Computed values

Q: What does DFT (r2SCAN) give for Hf2ScMgN4 (I-4m2, No. 119)?
A: The magnetic moment is 0.00 μ_B/atom.

Task: estimate the DFT (r2SCAN) result for PdTa4 (Fmmm, No. 69).
Answer: K_0 206 GPa

Q: What does DFT (r2SCAN) give for sulfur(VI) oxide (P212121, No. 19)?
A: The shear modulus μ is 7 GPa and the modulus of elasticity in tension is 16 GPa.

Q: What does r2SCAN+rVV10 give for a neutral Te vacancy in NaLi2Sr2GaAs2Te2 (P21/c)?
A: The net magnetic moment of the vacancy supercell relative to the pristine supercell is 0.00 μ_B.

Q: What does DFT (r2SCAN) give for SnIr2Sb4Te (Pnnm, No. 58)?
A: The mass per unit volume is 9.08 g/cm3, the energy relative to competing phases is 1 meV atom⁻¹ and the atomization energy per atom is 4.16 eV per atom.

Q: What does DFT (r2SCAN) give for the (0001) surface of Ti3Tl2B4 (R-3m)?
A: The surface formation energy is 0.11 J m-2.

Task: estimate the DFT (r2SCAN) result for Nb12Cs5O32 (C2/m, No. 12).
Answer: K_0 53 GPa

Task: estimate the r2SCAN+rVV10 result for magnesium indium telluride (P-42c, No. 112).
Answer: mass per unit volume 5.15 g/cm3, energy relative to competing phases -8 meV atom⁻¹ and atomization energy per atom 3.05 eV per atom
When MgIn2Te4 (β-Cu2HgI4 type, I-42m) is measured, the density is 5.39 g/cm³.

Q: What does DFT (r2SCAN) give for the (011) facet of CoFeP2 (P21/m, No. 11) (nonmagnetic calculation)?
A: The E_vac − E_F is 5.33 eV.

Q: What does DFT (r2SCAN) give for Nd5CSe4 (C2/m)?
A: The ΔE_f is -1.81 eV per atom.

Q: What does r2SCAN+rVV10 give for the (25-70) facet of trithallium phosphate (P63, No. 173)?
A: The surface formation energy is 0.31 J m-2.

Task: estimate the DFT (r2SCAN) result for the (010) facet of Zn2Au3PtIr4Ti8 (Cmmm, No. 65).
Answer: r²SCAN adsorption energy of H 0.11 eV, DFT-r2SCAN OH adsorption energy -0.26 eV and ΔE(H*) − ΔE(OH*) computed with r2SCAN 0.37 eV

Q: What does vdW-DF3-opt2 give for diyttrium tritelluride (R-3m, No. 166)?
A: The computed band gap is 0.78 eV.

Q: What does r2SCAN+rVV10 give for MgAl2Se4 (Pc)?
A: The volume is 25.1 Å^3/atom.

Q: What does DFT (r2SCAN) give for Sr4Sb6O19 (Pn-3)?
A: The K_0 is 112 GPa.

Q: What does DFT (r2SCAN) give for the (211) facet of zinc-blende aluminium antimonide (remark: may be polar)?
A: The surface formation energy is 0.90 J m-2.

Task: estimate the r2SCAN+U result for Fe2Ba3O6 (I4/mmm, No. 139).
Answer: ΔE_f -2.46 eV per atom

Task: estimate the DFT (r2SCAN) result for the (110) facet of GaPtGe (F-43m, No. 216).
Answer: E_vac − E_F 4.78 eV

Task: estimate the RPBE result for the (11-2) surface of Ba2Pd3PtTl2In2 (Pm) (remark: on the second side of (11−2), C next to Pt, O to Ba, In and Pd).
Answer: final-state energy E_FS for CO2 dissociation (adjacent fragments, RPBE) 0.13 eV

Q: What does r2SCAN+rVV10 give for HgZnSeS (R3m)?
A: The mass per unit volume is 6.55 g/cm3, the energy relative to competing phases is 84 meV atom⁻¹ and the atomization energy per atom is 2.58 eV per atom.

Task: estimate the G0W0@r2SCAN result for UVO11AsSe (P-1, No. 2) (atoms: as cut).
Answer: computed electronic energy gap E_g in the G0W0 approximation 3.66 eV

Q: What does DFT (r2SCAN) give for Au11Cu2K3 (Immm, No. 71)?
A: The computed band gap is 0.00 eV.

Q: What does DFT (r2SCAN) give for the (011) facet of AgCaBaIO6 (Pc, No. 7)?
A: The surface formation energy is 0.63 J m-2.

Q: What does DFT (r2SCAN) give for the (10-1) surface of Mg4SnTaN6 (C2)?
A: The surface formation energy is 0.96 J m-2.

Q: What does r2SCAN (on a learned potential's structures, which DFT didn't relax again where its forces were small, with any size correction from that potential's own relaxations) give for calcium metagermanate (R-3, No. 148) (ion: Cu, by: interstitial, directions: 1)?
A: The diffusion barrier of interstitial copper along the most favourable path is 1.90 eV.

Task: estimate the DFT (r2SCAN) result for Hf2AlCuN4 (P3m1, No. 156).
Answer: ΔE_f -1.46 eV per atom

Task: estimate the DFT (r2SCAN) result for the (01-12) facet of SnLa2O (P3121, No. 152).
Answer: surface formation energy 0.77 J m-2

Q: What does r2SCAN+rVV10 give for beta-lithium metagallate?
A: The ΔE_f is -2.25 eV per atom.

Task: estimate the r2SCAN+rVV10 result for Ga2AuCsS4 (P2/m, No. 10).
Answer: volume 29.6 Å^3/atom

Q: What does r2SCAN+rVV10 (on a learned potential's structures, which DFT didn't relax again where its forces were small, with any size correction from that potential's own relaxations) give for antimony monoiodide (C2/m, No. 12)?
A: The activation energy for iodine migration by the vacancy mechanism along the most favourable path is 0.65 eV.

Q: What does the study of adsorption in HSE06 (starting from r2SCAN+rVV10's structures) give for the (011) surface of TaVO4 (P21212)?
A: The energy of hydrogen adsorption with the Heyd–Scuseria–Ernzerhof (HSE06) functional is 0.19 eV.

Q: What does HSE06+D3 give for GaLiRbCsAs2 (Cmce, No. 64)?
A: The magnetic moment is 0.00 μ_B/atom.